Simulation summary

MnPd6Au (space group P4/mmm), 197Au Mössbauer spectrum / r2SCAN / Mössbauer quadrupole splitting of gold: 0.15 mm/s / gold electric field gradient (V_zz): 1.40 ×10²¹ V/m² / Au-site field-gradient asymmetry parameter: 0.00
In2Ge2O7 (indium digermanate) (space group Fd-3m, cubic), Cl_O, Wyckoff position 48f (0.42, 0.12, 0.12), at the chemical potential limit most favorable to the defect / r2SCAN with HSE06 band edges (remark: further charges may be stable) / formation energy with the Fermi level at midgap: 1.47 eV
RhPO4 (rhodium orthophosphate) (space group Imma, orthorhombic) / r2SCAN + spin-orbit coupling (remark: The undoped crystal's own electrons and holes change the coefficient by 10 μV/K or more up to 10¹⁸ per cm³ at 900 K, and the second set's often at heavier doping and lower temperature too. Those values hang on the gap, and on giving electrons and holes the same relaxation time. r2SCAN usually makes a gap too narrow. HSE06 gives these bands a gap of 3.14 eV) / Seebeck tensor component S_aa at 900 K without doping: 153 μV K⁻¹
amorphous Zn20Sn20O60, Mn_Sn, mean over sites, Fermi level at the valence band's top, against δ-Mn and grey Sn / r2SCAN (remark: the same calculation in HSE06 failed its lab check; a learned potential made the glass) / defect formation enthalpy in charge state 0: -0.20 eV / defect formation enthalpy in charge state -1: 0.91 eV / defect formation enthalpy in charge state -2: 3.41 eV
NiGeS3 (space group C2/m, monoclinic), negative charge carriers (e⁻) / HSE06 + spin-orbit coupling / Seebeck coefficient at 900 K and a carrier concentration of 1e+18 cm⁻³: -738 μV K⁻¹ / Seebeck coefficient at 900 K and a carrier concentration of 1e+19 cm⁻³: -540 μV K⁻¹ / Seebeck coefficient at 900 K and a carrier concentration of 1e+20 cm⁻³: -346 μV K⁻¹ / Seebeck coefficient at 900 K and a carrier concentration of 1e+21 cm⁻³: -176 μV K⁻¹
GeNbSe4 (space group P21) / r2SCAN+rVV10 / conduction-band mass along the layers: 0.40 m_e / electron density-of-states effective mass: 0.77 m_e / N_c at room temperature: 1.7e+19 per cm³ / spacing of the two lowest CBs: 0.06 eV / hole effective mass: 4.7 m_e / in-plane hole effective mass: 4.9 m_e
LaIr2O6 (space group P-31m, trigonal) / r2SCAN / iridium electric field gradient (V_zz): 5.35 ×10²¹ V/m² / Ir-site field-gradient asymmetry parameter: 0.00
SrAlRuO6 (space group P312, trigonal) / r2SCAN / per-axis rms displacement of Sr atoms from equilibrium at 298 K: 0.102 Å / per-axis rms displacement of Al atoms from equilibrium at 298 K: 0.084 Å / per-axis rms displacement of Ru atoms from equilibrium at 298 K: 0.076 Å / per-axis rms displacement of O atoms from equilibrium at 298 K: 0.100 Å
La2IrCu (space group Amm2, orthorhombic) / r2SCAN / iridium electric field gradient (V_zz): -16.5 ×10²¹ V/m² / Ir-site field-gradient asymmetry parameter: 0.79 / absolute value of eQV_zz/h at the iridium nucleus: 325 MHz / highest Ir NQR frequency: 179 MHz
Sc3MnZn2 (space group P4/mmm, tetragonal) / r2SCAN + spin-orbit coupling / orbital moment μ_L of Mn for spins parallel to the c axis: 0.012 Bohr magnetons / orbital magnetic moment of manganese with spins along the a axis: 0.012 Bohr magnetons
davidlloydite (Zn3(AsO4)2·4H2O), p-type carriers / HSE06 + spin-orbit coupling (remark: The holes are so heavy that they may hop rather than move in bands, which the calculation assumes) / Seebeck coefficient at 900 K and a carrier concentration of 1e+18 cm⁻³: 878 μV K⁻¹ / Seebeck coefficient at 900 K and a carrier concentration of 1e+19 cm⁻³: 680 μV K⁻¹ / Seebeck coefficient at 900 K and a carrier concentration of 1e+20 cm⁻³: 482 μV K⁻¹ / Seebeck coefficient at 900 K and a carrier concentration of 1e+21 cm⁻³: 284 μV K⁻¹
Na2AgOsCl8 (space group P2/m, monoclinic), 189Os Mössbauer spectroscopy / r2SCAN+rVV10 / Os quadrupole coupling constant: 14.27 mm/s / osmium electric field gradient (V_zz): 20.0 ×10²¹ V/m² / Os-site field-gradient asymmetry parameter: 0.05
ZnO2 (space group Pa-3) / r2SCAN / electron polaron effective mass: 4.9 m_e
KNa3Au2Sb2 (space group Pm) / r2SCAN+rVV10 / gold electric field gradient (V_zz): -42.4 ×10²¹ V/m² / Au-site field-gradient asymmetry parameter: 0.49
CdPd3O4 (space group Pm-3n, cubic) / HSE06 + spin-orbit coupling / intrinsic Seebeck coefficient at room temperature: -211 μV K⁻¹ / intrinsic Seebeck coefficient at 600 K: -101 μV K⁻¹ / intrinsic Seebeck coefficient at 900 K: -53 μV K⁻¹
Cu14AuGa (space group Amm2) / r2SCAN / gold electric field gradient (V_zz): -8.21 ×10²¹ V/m² / Au-site field-gradient asymmetry parameter: 0.67 / absolute value of eQV_zz/h at the gold nucleus: 109 MHz / highest Au NQR frequency: 58.3 MHz
Sc2IrCu (space group P4/mmm), 193Ir Mössbauer spectrum / r2SCAN / Mössbauer quadrupole splitting of iridium: -0.96 mm/s / iridium electric field gradient (V_zz): -6.22 ×10²¹ V/m² / Ir-site field-gradient asymmetry parameter: 0.00
Sc6Co5Pt (space group Cmmm, orthorhombic) / r2SCAN + spin-orbit coupling / MAE per unit volume: 0.53 MJ/m³ / magnetocrystalline anisotropy energy: 0.13 meV per magnetic atom
Ti11Ir4Ga9 (space group Cmmm), 193Ir Mössbauer spectrum / r2SCAN / Mössbauer quadrupole splitting of iridium: 2.53 mm/s / iridium electric field gradient (V_zz): 16.2 ×10²¹ V/m² / Ir-site field-gradient asymmetry parameter: 0.24
Y2Pt2Si3 (space group Cmcm) / r2SCAN / platinum electric field gradient (V_zz): -13.8 ×10²¹ V/m² / Pt-site field-gradient asymmetry parameter: 0.12
CaGeO3 wollastonite (space group P-1), neutral Ge vacancy, site 2i at 0.45 0.77 0.09, Ge-rich / r2SCAN / energy of formation with atoms fixed at their unrelaxed positions: 12.26 eV / total magnetic moment change ΔM: 2 Bohr magnetons
Fe5Ni7 (space group C2/m, monoclinic) / r2SCAN + spin-orbit coupling / MAE per unit volume: 0.25 MJ/m³ / magnetocrystalline anisotropy energy: 0.017 meV per magnetic atom / anisotropy field: 0.37 T / hardness parameter κ: 0.33 / upper bound on (BH)_max: 385 kJ/m³
MgMnRh4Ga2 (space group P4/mmm, tetragonal) / r2SCAN + spin-orbit coupling / Mn orbital moment for magnetization along the b axis: 0.024 Bohr magnetons / orbital moment μ_L of Mn for spins parallel to the c axis: 0.023 Bohr magnetons
BaCu4As2 (space group R-3m, rhombohedral), negative charge carriers (e⁻) / r2SCAN + spin-orbit coupling (remark: The undoped crystal's own electrons and holes change the coefficient by 10 μV/K or more up to 10²¹ per cm³ at 300 K, up to 10²¹ at 600 K and up to 10²¹ at 900 K, and the second set's often at heavier doping and lower temperature too. Those values hang on the overlap, and on giving electrons and holes the same relaxation time. r2SCAN can close a real gap) / Seebeck coefficient at room temperature and a carrier concentration of 1e+20 cm⁻³: -5 μV K⁻¹